First-principles data

When the reaction W-O + NH3 → W-NH2 + H-O of one molecule with one W-O bond in amorphous WO3 (at one 1.69 Å bond picked as typical, with the attacked W bonded to 6 O, and the leaving O to 1 W, in the product) is calculated with r²SCAN+rVV10 (remark: a learned potential made the glass; its cells are open ones, with large voids; the attacked bond doesn't fully break), the atoms-in-molecules (AIM) charge on the W undergoing attack is 2.99 e, the net Bader charge on the departing O is -1.10 e, the net Bader charge on the reacting molecule's N is -1.21 e and the net Bader charge on the transferring H is 0.67 e.